Computed values

| Compound | Space group | Case | Method | Remark | Result |
|---|---|---|---|---|---|
| Hf2 Se1 Si2 Te1 | P4mm | - | PBEsol | doubtful | phonon-limited resistivity at 300 K 22.9 μΩ cm |
| La4 O9 Sr3 | R32 | - | r²SCAN | - | formation energy -3.30 eV per atom |
| Ge2 Ru1 | C2/m | +1% strain applied along the [100] axis | r²SCAN | - | density of states within about 0.2 eV of the Fermi level 0.162 states/eV per atom; energy relative to the unstrained cell 1.300 meV/atom; uniaxial stress, positive in tension 2.842 GPa |
| F1 La1 Te1 | P6_3/mmc | - | MN12-L | - | hole mass (harmonic mean over directions) 0.456 m_e |
| Ru5 Ti1 | P-62m | - | PBEsol+DMFT | - | largest lasting moment of a d shell in the paramagnet 0.130 μB; largest instantaneous moment of a d shell 1.576 μB; mass enhancement of the quasiparticles 1.200 |
| Ca2 I6 V1 | P-31m | - | r2SCAN+D3(BJ)-ATM | doubtful | hole mass (harmonic mean over directions) 3.120 m_e |
| Ga1 O3 Pb1 | P-31m | - | MACE-MPA-0 (machine-learned potential) | - | shear modulus (Hill average) 16.33 GPa; Young's modulus (Hill average) 41.18 GPa; elastic constant C11 128.2 GPa; elastic constant C12 45.65 GPa; elastic constant C13 4.83 GPa; elastic constant C33 16.24 GPa |
| Hf2WRu | P4/mmm | - | rSCAN | - | density of states within about 0.2 eV of the Fermi level 0.745 states/eV per atom; mean Fermi velocity 5.571 10⁵ m/s |
| Ba1 Co2 N2 Pd2 Sr3 | Fmmm | (010) plane strained biaxially by +1% | r2SCAN+SOC | - | density of states within about 0.2 eV of the Fermi level 0.411 states/eV per atom; energy relative to the unstrained cell 2.530 meV/atom; mean in-plane stress, positive in tension 1.931 GPa |
| Al6 Pd1 Sc2 | P-3m1 | - | LDA | - | density of states within about 0.2 eV of the Fermi level 0.497 states/eV per atom |
| Al1 Cd1 In1 Se4 | I-4 | - | RS-DDH | - | calculated band gap 2.51 eV |
| B3 Ga5 P8 | R3m | - | r²SCAN | - | lowest optical phonon at the zone centre (negative if imaginary) 51.59 cm⁻¹; mean lattice thermal conductivity at 300 K 28.63 W/(m K); lattice thermal conductivity across the c axis at 300 K 29.58 W/(m K); lattice thermal conductivity along the c axis at 300 K 26.73 W/(m K); mean lattice thermal conductivity at 300 K with a single isotope of each element 30.08 W/(m K) |